| formula | space group | theory | mean distance from Ge to its 3 nearest neighbours [Å] | mean distance from Sn to its 3 nearest neighbours [Å] |
|---|---|---|---|---|
| SnGeSb₄Se₄Te₄ | Cm | rVV10 | 2.846 | 2.995 |
| SnGe₇SSe₅Te₂ | Pm | rev-vdW-DF2 | 2.650 | 2.800 |